We ran LAK on r²SCAN geometries on an In atom (bonded to 5 O at 2.09 to 2.18 Å) in low-density amorphous structure of InGaZnO4 at 4.75 grams per cubic centimetre (quenched structure 6, no defects) (remark: such values missed their lab check, which had only other elements; a learned potential made the glass) and found that its quadrupole coupling constant C_Q of ¹¹⁵In is 115 MHz.

When an In atom (bonded to 6 O; 3.74 Å from the defect) at an O vacancy holding two H (charge 0; as two H on metals; the missing O was bonded to 1 In, 1 Ga and 2 Zn; nearest metals In at 1.9 Å, Zn at 2.4 Å, Zn at 2.4 Å, Ga at 2.7 Å and Zn at 3.4 Å) in a-InGaZnO (In:Ga:Zn = 1:1:2) is calculated with HSE06 on r²SCAN geometries (remark: such values missed their lab check, which had only other elements; a learned potential made the glass; includes a lasting rearrangement of the glass), the quadrupole coupling constant C_Q of ¹¹⁵In is 213 MHz.